First-principles data

compound; theory; remark; result
largely disordered CdHf on amorphous HfO2 with 2 O/nm² between them; DFT-r2SCAN; a learned potential made the glass; "Φm,vac (separated metal slab) 4.083 eV; rigid work of separation 3.464 J m-2"
CdIr on amorphous ZrO2; DFT-r2SCAN; a learned potential made the glass; "Φm,vac (separated metal slab) 4.007 eV; rigid work of separation 0.823 J m-2"
crystalline Rh/a-ZrO2, with 7 O/nm² at the interface; DFT-r2SCAN; a learned potential made the glass; "Φm,vac (separated metal slab) 6.235 eV; rigid work of separation 1.477 J m-2"
Zr3Ni/a-HfSiO4; DFT-r2SCAN; a learned potential made the glass; "Φm,vac (separated metal slab) 3.273 eV; rigid work of separation 2.761 J m-2"
largely disordered W3La/a-HfO2, with 2 O/nm² at the interface; DFT-r2SCAN; a learned potential made the glass; "Φm,vac (separated metal slab) 2.784 eV; rigid work of separation 3.367 J m-2"
crystalline AlW on amorphous ZrO2 with 7 O/nm² between them; DFT-r2SCAN; a learned potential made the glass; "Φm,vac (separated metal slab) 5.079 eV; rigid work of separation 3.095 J m-2"
largely disordered LaSr/a-Al2O3, with 7 O/nm² at the interface; DFT-r2SCAN; a learned potential made the glass; Φm,vac (separated metal slab) 2.901 eV
Ru3Pd/a-ZrO2; DFT-r2SCAN; a learned potential made the glass; "Φm,vac (separated metal slab) 4.545 eV; rigid work of separation 1.558 J m-2"
largely disordered Sc3V/a-HfSiO4, with 2 O/nm² at the interface; DFT-r2SCAN; a learned potential made the glass; "Φm,vac (separated metal slab) 3.144 eV; rigid work of separation 3.589 J m-2"
crystalline MoTi/a-Al2O3; DFT-r2SCAN; a learned potential made the glass; "Φm,vac (separated metal slab) 4.385 eV; rigid work of separation 3.597 J m-2"
crystalline V3ScN4/a-HfO2, with 7 O/nm² at the interface; DFT-r2SCAN; a learned potential made the glass; Φm,vac (separated metal slab) 5.046 eV
largely disordered AlIr on amorphous Al2O3 with 7 O/nm² between them; DFT-r2SCAN; a learned potential made the glass; Φm,vac (separated metal slab) 5.271 eV
Ca3Pb/a-HfO2; DFT-r2SCAN; a learned potential made the glass; Φm,vac (separated metal slab) 2.835 eV
crystalline Nb/a-ZrO2, with 7 O/nm² at the interface; DFT-r2SCAN; a learned potential made the glass; "Φm,vac (separated metal slab) 5.100 eV; rigid work of separation 2.864 J m-2"
crystalline HfNb/a-HfSiO4, with 4.5 O/nm² at the interface; DFT-r2SCAN; a learned potential made the glass; "Φm,vac (separated metal slab) 3.728 eV; rigid work of separation 2.478 J m-2"
crystalline Hf3Ta on amorphous ZrO2 with 4.5 O/nm² between them; DFT-r2SCAN; a learned potential made the glass; "Φm,vac (separated metal slab) 3.968 eV; rigid work of separation 3.390 J m-2"